Calculated properties

Task: estimate the r2SCAN result for orthorhombic mercury vanadium oxide (Hg₂V₂O₇) in Pnma.
Answer: ratio of bulk modulus to shear modulus 3.06, speed of longitudinal sound waves 4.56 km s⁻¹, shear wave velocity 2.18 km s⁻¹, Debye sound velocity vD 2.45 km s⁻¹, Debye temperature (ΘD) 312 K and κ_min 0.91 W/(m K)

Task: estimate the r2SCAN result for FeIrGa in P-62m.
Answer: ⟨ε2^inter⟩ (800–2500 nm) 35

Q: What does r2SCAN give for rhombohedral BaPt₂Ga intermetallic in R3̄m?
A: The λ at the reflectance dip is 430 nm and the reflectance at the local minimum of the reflection spectrum is 40 %.

Task: estimate the r2SCAN+U+rVV10 result for trigonal manganese tin iodide (MnSn₂I₆) in P3̄1m.
Answer: ratio of bulk modulus to shear modulus 2.04, speed of longitudinal sound waves 2.28 km s⁻¹, shear wave velocity 1.24 km s⁻¹, Debye sound velocity vD 1.38 km s⁻¹, Debye temperature (ΘD) 122 K and κ_min 0.23 W/(m K)